According to DFT-PBEsol, Ba1 Sn2 Te3 (P-3m1) has a lowest optical phonon frequency at Γ (imaginary shown as negative) of 41.42 cm⁻¹. According to SevenNet-0 (machine-learned potential), As1 Mo1 Nb5 P7 Ta2 (P1) (dopants far apart) has a defect–defect interaction energy (negative if attractive) of -0.053 eV. According to DFT-PBEsol, BaZn2Bi2 (P-3m1) has a D(E) averaged from about 0.2 eV below to about 0.2 eV above EF of 0.088 states/eV per atom, a second-order elastic constant C11 of 70.89 GPa, a second-order elastic constant C12 of 24.15 GPa, a second-order elastic constant C13 of 26.55 GPa, a second-order elastic constant C33 of 61.36 GPa and a second-order elastic constant C44 of -11.51 GPa. At the HSE12 level, Ga(Nb) in AlB2-type niobium diboride (P6/mmm) (4.17% Ga substitution) shows a D(E) averaged from about 0.4 eV below to about 0.4 eV above EF of 0.267 states/eV per atom.